{"compound": "MgHfZrPd", "space_group": "P4mm", "system": "Ta_Hf center, site fraction 1/8", "method": "GGA-PBEsol", "DOS within ~0.4 eV of EF [states/eV per atom]": 0.607}
{"compound": "Y3MnAl3Si2", "space_group": "P-62m", "system": "Sc substituting for Y, 1 in 9", "method": "SCAN+rVV10", "remark": "not the ground state", "DOS within ~0.4 eV of EF [states/eV per atom]": 0.410, "spin polarization around the Fermi energy [%]": -17.53, "net spin magnetic moment per cell [Bohr magnetons]": 7.232, "maximum local spin moment [Bohr magnetons]": 2.985}
{"compound": "Zr2B", "space_group": "C2/m", "method": "optB88-vdW", "DOS within ~0.4 eV of EF [states/eV per atom]": 0.775}
{"compound": "TaMn2Ge", "space_group": "P4/mmm", "method": "WC", "DOS within ~0.4 eV of EF [states/eV per atom]": 0.820, "spin polarization around the Fermi energy [%]": -45.09, "maximum local spin moment [Bohr magnetons]": 0.511}